First-principles data

[HSE06 hybrid DFT] TiAl3 (titanium trialuminide), (111) thin film, about 9 Å thick: calculated band gap = 0.00 eV
[r2SCAN meta-GGA] NaSrBO3 (sodium strontium orthoborate) in P2_1/c, monoclinic, cadmium incorporated on the sodium sublattice, 1 in 8: lattice constant a = 5.349 Å, lattice constant b = 9.200 Å, lattice constant c = 6.110 Å, mean distance from the doped site to its 6 nearest neighbours = 2.523 Å, change in volume per atom = 1.726 %
[DFT (PBEsol)] Co5Ni3Cu2 in Pm, monoclinic, neutral nickel vacancy (next to 4 Co, 2 Cu and 6 Ni), 40-atom cell, from the pure elements (remark: doubtful: it relaxed to a cell whose proportions differ from the given one's by over 8%): formation energy = 1.76 eV
[r2SCAN meta-GGA] Fe3B4 in Immm, C substituting for B (9-fold site), 1 in 20: substitution energy = 1.89 eV